* Y8CN3S4 in R-3m: r2SCAN meta-GGA field gradient Vzz (C) 0.24 ×10²¹ V/m², field gradient's asymmetry (C) 0.00, field gradient Vzz (N) -0.34 ×10²¹ V/m², field gradient's asymmetry (N) 0.33, quadrupole coupling size (N) 0.166 MHz, highest NQR line (N) 0.139 MHz
* As2 K2 V1 in Ibam: r2SCAN+rVV10 electron density of states mass 1.2 m_e, effective density of conduction states at 300 K 3.5e+19 per cm³, distance to the next conduction band of its spin 0.70 eV, hole mass 0.33 m_e, hole density of states mass 2.8 m_e, effective density of valence states at 300 K 1.2e+20 per cm³
* C10H28Co2N2O18 in P-1: r2SCAN+U+rVV10 bulk over shear modulus 1.95, longitudinal sound speed 4.91 km/s, transverse sound speed 2.71 km/s, mean sound speed 3.02 km/s, Debye temperature 451 K, minimum lattice thermal conductivity 1.4 W/(m K)
* Ca1 Pd1 Si1 in Imm2: r2SCAN meta-GGA colour CIELAB (L*) 77, colour CIELAB (a*) -1, colour CIELAB (b*) 9, colour CIELAB (C*) 9